DFT results

Q: What does PET-OMAD-S (machine-learned potential) give for a neutral Te vacancy (V(Te)) (next to 3 W) in Ta1 Te4 W1 (P-6m2, No. 187) (24-atom cell, from the pure elements) (remark: doubtful: it includes the strain energy of another functional's geometry)?
A: The formation energy is 3.4 eV.

Task: estimate the DFT-LDA result for the (11-20) facet of ordered Zr0.5Ti0.5N (R-3m, No. 166) (4.7 Å film).
Answer: work function 3.0 eV

Q: What does DFT (PBEsol) give for the (110) surface of InN (F-43m) (14.1 Å film)?
A: The mean distance to the nearest neighbour is 2.126 Å, the distance between the film's outermost nuclei is 12.44 Å and the shortest distance between two atoms is 2.057 Å.

Task: estimate the PBE+D3(BJ) result for Cd1 Mg1 O3 Zn1 (Imm2, No. 44).
Answer: calculated widest gap near the Fermi level 0.699 eV and calculated gap between filled and empty levels 0.699 eV

Task: estimate the RPBE result for a sheet of Hf2 S1 Se4 Sn2 Te3 (remark: doubtful).
Answer: work function 5.6 eV

Task: estimate the DFT (PBEsol) result for the (11-20) facet of C2 Si1 Ta1 (P3m1, No. 156) (9.7 Å film).
Answer: density of states within about 0.2 eV of the Fermi level 0.311 states/eV per atom

Task: estimate the DFT (PBE) result for the neutral H interstitial (H(i)) in Cu1 La1 O1 S1 (P4/nmm, No. 129) (under +1% of biaxial strain in the (001) plane, 32-atom cell, from the pure elements) (remark: doubtful: it includes the strain energy of another functional's geometry).
Answer: formation energy 2.4 eV

Task: estimate the DFT (PBE) result for S-site Cl (Cl(S)) in ordered CdS0.5Se0.5 (R-3m, No. 166) (25% Cl).
Answer: lattice constant a 4.012 Å, lattice constant c 19.58 Å, mean distance from the doped site to its 6 nearest neighbours 2.900 Å and change in volume per atom 2.389 %

Q: What does rev-vdW-DF2 give for a neutral Hf vacancy in a sheet of HfTiTe4 (36-atom cell)?
A: The work function is 5.2 eV.

Task: estimate the r2SCAN meta-GGA result for Cd-site Ga (Ga(Cd)) in Cd1 Mg1 O4 Zn2 (Amm2, No. 38) (1 in 4).
Answer: calculated widest gap near the Fermi level 1.379 eV and calculated gap between filled and empty levels 0.000 eV

Task: estimate the MACE-MPA-0 (machine-learned potential) result for the (100) facet of Ba1 Ge2 Zr1 (Pmn21, No. 31) (3.9 Å film).
Answer: surface energy 0.7 J/m²

Q: What does DFT-LDA give for MgZnSSe (P3m1)?
A: The volume is 22 Å³ per atom.